| formula | symmetry | theory | elastic Debye temperature θ<sub>D</sub> [K] | observed |
|---|---|---|---|---|
| orthorhombic LiNbO<sub>3</sub> (lithium niobate) | Cmcm | PET-OMAD-S (machine-learned potential) | 374.6 | LiNbO3 (R3c): Debye temperature = 569.2 K (293 K, from elastic constants, Hill average from single-crystal elastic constants, resonance) |
| L12 Ni3Fe | Pm-3m | optB86b-vdW | 508.5 | Ni3Fe (phase not stated): Debye temperature = 400 K (calorimetric, approximate value, specific heat) |
| YInN2 | R-3m | PBE | 457.8 | - |
| WZ indium phosphide | - | LDA | 300.2 | InP (zincblende, F-43m): Debye temperature = 321 K (300 K) |
| cubic Co (cobalt) | Fm-3m | PBEsol | 537.4 | Debye temperature = 410 K (cubic) |
| trigonal ZnBeSeTe | P3m1 | r2SCAN | 306.5 | - |
| Ga3NPAs | Imm2 | PET-MAD-S 1.6 (machine-learned potential) | 425.0 | - |
| trigonal cadmium zinc sulfide CdZnS<sub>2</sub> | P3m1 | PBEsol | 269.5 | - |
| L12 CoNi<sub>3</sub> | Pm-3m | PBEsol | 522.2 | - |
| cubic magnesium zinc oxide Mg<sub>3</sub>ZnO<sub>4</sub> | Pm-3m | rigid-ion Morse (force field) | 753.9 | - |
| InGa4AlN6 | Cm | MACE-MPA-0 (machine-learned potential) | 580.4 | - |
| PbWO4 | I41/amd | PBE | 198.6 | - |